r2SCAN+rVV10 with HSE06 band edges run on potassium copper niobium selenide (KCu₂NbSe₄) (Ama2), missing Se atom, Wyck. 4b, frac. coords. 0.25 0.29 0.49 (remark: further charges may be stable) finished: zero-phonon line (ZPL) for electron capture at q = +1 = 1.31 eV, Franck-Condon shift d_FC for capture of an electron by a center of charge +1 = 0.58 eV, average phonon energy for electron capture in charge state +1 = 9 meV, lower bound to the Huang-Rhys S factor for electron capture at a centre in charge state +1 = 61.7, classical barrier for electron capture by multiphonon emission at a center of charge +1 = 0.23 eV, vertical emission energy for radiative electron capture by the +1 state = 0.73 eV